| Compound | System | Theory | Remark | Result |
|---|---|---|---|---|
| O vacancy with added F near the interface of nitrided SiO2 on the polar faces of 4H-SiC | 0.6 Å into the amorphous SiO₂ from interface 2, the C face, (0001̄), of 4H-SiC against nitrided SiO₂ | DFT-HSE06 | one site in one model; shallow levels aren't counted; its depth differs with its charge | stable charge state at the CBM of 4H-SiC -1 e |
| O vacancy near the amorphous La₂O₃/amorphous SiO₂ interface | d_int = 3.1 Å (in a-La₂O₃, from interface #1) | DFT-HSE06 | one site in one model; one charge is only metastable; the glass itself may hold the carrier; this method missed its lab check | -1/-2 CTL referenced to the VBM of amorphous La₂O₃ 4.78 eV |
| tetragonal (P42/nmc) Hf0.75Zr0.25O2 with Ge on 6.25% of the cation sites | stress-free, one quasi-random Hf23Zr7Ge2O64 cell | DFT-HSE06 | the same calculation in r2SCAN+rVV10 missed its lab check; the tetragonal cell is distorted, and is tetragonal only on average; the cell is held, and may deform if free | mean static dielectric constant at fixed strain 41.9; minimum principal static dielectric constant (clamped, constant strain) 18.9; intermediate principal low-frequency dielectric constant at constant strain, ionic plus electronic 46.0; maximum principal static dielectric constant, strain-clamped 60.7 |
| a-Si:H with C_H = 10 at.% (simulation cell: H₁₂Si₁₀₈) | reaction Si-H + CH3OH → Si-OCH3 + H2 of one molecule with one Si-H bond, at one 1.5 Å bond picked as typical, with the attacked Si bonded to H at 1.50, Si at 2.33, Si at 2.35 and Si at 2.48 Å, and the leaving H to 1 Si, in the product | r²SCAN+rVV10 | a learned potential made the glass | net Bader charge of the silicon atom under attack 0.75 e; partial charge (Bader) on the molecule's O -1.37 e |